First-principles data

When the monoclinic polymorph of Hf₀.₅Zr₀.₅O₂ (space group P21/c) (epitaxially strained to the (011) plane of the polar phase at 0% biaxial strain, in its own lowest-energy orientation, single Hf₁₆Zr₁₆O₆₄ SQS) is calculated with r²SCAN+rVV10, the unit-cell volume per cation site is 36.03 Å³ and the in-plane film stress, averaged over the two in-plane directions (tensile > 0) is 10.7 GPa.
We ran r²SCAN+rVV10 on ZrO₂:(La,F) in the polar Pca2₁ phase, 3.12% cation-site La and 1.56% anion-site F (cell relaxed to zero stress, single Zr₃₁LaO₆₃F SQS, lowest-energy polarization inversion path found with no imposed uniformity, 32 f.u.) and found that its saddle-point volume per cation site is 34.37 Å³ and its calculated band gap Eg (at the transition state) is 4.65 eV.
We ran r²SCAN+rVV10 on Gd-doped, O-deficient tetragonal HfO₂ (P42/nmc) with Gd on 12.5% of cation sites and compensating vacancies on 3.12% of O sites (zero pressure, one Hf₂₈Gd₄O₆₂ SQS) (remark: the tetragonal cell is distorted, and is tetragonal only on average) and found that its unit-cell volume per cation site is 33.62 Å³.
We ran r²SCAN+rVV10 on the wurtzite polymorph of AlN with 2.08 vacancies per 100 cation sites charge-balanced by 2.08 vacancies per 100 N sites (Al₄₇N₄₇ cell at zero stress, most favorable ferroelectric switching path found without constraints in 48 formula units) and found that its saddle-point volume per cation site is 21.31 Å³, its c/a ratio at the transition state is 1.616 and its calculated band gap Eg (at the transition state) is 1.72 eV.
When polar orthorhombic (Pca21) HfO2 with Si on 6.25% of the cation sites ((001) film at -3% biaxial strain, one quasi-random Hf30Si2O64 cell, uniform polarization reversal with the polar and spacer layers swapping roles) is calculated with r²SCAN+rVV10, the saddle-point volume per cation site is 31.49 Å³ and the calculated band gap Eg (at the transition state) is 4.88 eV.
We ran r²SCAN+rVV10 on wurtzite ZnO with Cd on 50% of the cation sites (stress-free, one quasi-random Zn24Cd24O48 cell, lowest unconstrained path found for polarization reversal in 48 formula units) and found that its saddle-point volume per cation site is 27.66 Å³, its c/a ratio at the transition state is 1.528 and its calculated band gap Eg (at the transition state) is 0.50 eV.
When antipolar orthorhombic (Pbca) ZrO2 with Mo on 6.25% of the cation sites and compensating vacancies on 3.12% of the cation sites (stress-free, one quasi-random Zr29Mo2O64 cell) is calculated with r²SCAN+rVV10, the unit-cell volume per cation site is 33.34 Å³.
We ran r²SCAN+rVV10 on wurtzite-structure GaN with 33.3% of its cation sites occupied by In ((0001) epitaxial film, -2% biaxial strain, alloy modeled by one Ga₃₂In₁₆N₄₈ SQS, polarization reversal of 48 formula units along the lowest path found without constraints) and found that its saddle-point volume per cation site is 25.26 Å³, its c/a ratio at the transition state is 1.732 and its calculated band gap Eg (at the transition state) is 1.34 eV.
When wurtzite-structure Al₀.₇₅Sc₀.₂₅N with 8.33% of its cation sites occupied by Gd (zero pressure, one Al₃₂Sc₁₂Gd₄N₄₈ SQS) is calculated with r²SCAN+rVV10, the unit-cell volume per cation site is 23.60 Å³, the c/a ratio is 1.538 and the average internal structural parameter u is 0.3943.
We ran r²SCAN+rVV10 on tetragonal P42/nmc ZrO₂ (εxx = εyy = -2% referred to the polar phase's (111) plane, this phase's own lowest-energy orientation) and found that its unit-cell volume per cation site is 33.32 Å³ and its in-plane film stress, averaged over the two in-plane directions (tensile > 0) is -3.6 GPa.
We ran r²SCAN+rVV10 on Hf₀.₅Zr₀.₅O₂:Ce (Pca2₁, Ce on 12.5% of cation sites) ((001) growth plane, +2% biaxial strain, disorder represented by a single quasi-random Hf₁₄Zr₁₄Ce₄O₆₄ supercell) and found that its unit-cell volume per cation site is 35.45 Å³, its mean polar displacement of the anions from their fluorite sites is 0.245 angstrom and its in-plane film stress, averaged over the two in-plane directions (tensile > 0) is 7.8 GPa.
We ran r²SCAN+rVV10 on zinc blende AlN with Ga on 16.7% of the cation sites (stress-free, one quasi-random Al40Ga8N48 cell) and found that its unit-cell volume per cation site is 21.09 Å³.
When wurtzite Al₀.₆₇Sc₀.₃₃N co-doped with Ca on 4.17% of cation sites and O on 4.17% of anion sites (zero pressure, one Al₃₀Sc₁₆Ca₂N₄₆O₂ SQS) is calculated with r²SCAN+rVV10, the unit-cell volume per cation site is 23.39 Å³, the c/a ratio is 1.499 and the average internal structural parameter u is 0.4029.
When HfO₂ (Pca2₁) ((011) thin film under +2% biaxial strain) is calculated with r²SCAN+rVV10, the unit-cell volume per cation site is 33.91 Å³, the mean polar displacement of the anions from their fluorite sites is 0.267 angstrom and the in-plane film stress, averaged over the two in-plane directions (tensile > 0) is 7.2 GPa.
When wurtzite-structure GaN with 33.3% of its cation sites occupied by La ((0001) growth plane, -3% biaxial strain, disorder represented by a single quasi-random Ga₃₂La₁₆N₄₈ supercell) is calculated with r²SCAN+rVV10, the unit-cell volume per cation site is 27.52 Å³, the c/a ratio is 1.724, the average internal structural parameter u is 0.3707 and the in-plane film stress, averaged over the two in-plane directions (tensile > 0) is -5.0 GPa.
When wurtzite-structure AlN with 33.3% of its cation sites occupied by Lu (stress-free, one Al₃₂Lu₁₆N₄₈ SQS, homogeneous ferroelectric reversal along the path through the layered-hexagonal nonpolar reference) is calculated with r²SCAN+rVV10, the saddle-point volume per cation site is 23.32 Å³, the c/a ratio at the transition state is 1.277 and the calculated band gap Eg (at the transition state) is 1.89 eV.